DFT results

Within DFT-r2SCAN, K5NbO5 (C2/c) is found to have a formation energy of -2.1 eV per atom.

Within DFT-r2SCAN, Sc2MoSi2 (C2/m) is found to have a magnetic moment of 0.0 μB per atom.

Within DFT-r2SCAN, AgBi11Ta4O28 (No. 1) is found to have a magnetic moment of 0.0 μB per atom.

AlNbSe2I5 (No. 12) was studied in r²SCAN+rVV10, where its magnetic moment equals 0.0 μB per atom.

NaYBr4 (P2/c) was studied in DFT-HSE06, where its calculated band gap equals 5.1 eV.

Within r²SCAN+U+V, Ba3TiS5 (No. 140) (element: Ti) is found to have a mean U by linear response in r2SCAN of 4.76 eV and a mean V to the ligands by linear response in r2SCAN of 0.72 eV.

Zr3TlB5 (No. 166) (no spin) was studied in DFT-r2SCAN, where its density equals 7.81 g/cm³, its cohesive energy equals 6.45 eV/atom and its states at Fermi level equals 0.235 per eV per atom.

Within DFT-r2SCAN, a (100)-oriented Ir7PtBe2Ga6 surface (No. 99) is found to have a surface energy of 1.5 J/m².

Within r²SCAN+U, Sn8W8O33 (No. 1) is found to have a shear modulus of 41 GPa and a Young's modulus of 102 GPa.

UCoGeH2 (No. 194) was studied in DFT-PBEsol (remark: the magnetic order is undecided), where its largest atomic moment equals 1.09 μB, its magnetisation equals 0.27 T, its size of the spin polarisation at Fermi level equals 84 % and its lead of parallel spins over the best other order equals 4 meV per magnetic atom.

RuP3O9 (No. 2) was studied in DFT-r2SCAN, where its density equals 3.08 g/cm³, its energy above competing phases equals -38 meV/atom and its cohesive energy equals 5.22 eV/atom.

Within r²SCAN+rVV10, without spin-orbit coupling, at 300 K, CsGeSe2 (No. 12) is found to have a density-of-states mass of the electrons of 1.20 mₑ and a density-of-states mass of the holes of 5.91 mₑ.